According to MEAM (force field), Co7Al in Fm-3m, no. 225 (+0.75% [001] uniaxial strain) (remark: without LO-TO splitting) has a highest Γ-point phonon frequency of 312 cm-1.
According to Stillinger-Weber (force field), ordered CdSe0.75Te0.25 in R3m, no. 160 (remark: without LO-TO splitting) has a highest Γ-point phonon frequency of 252 cm-1.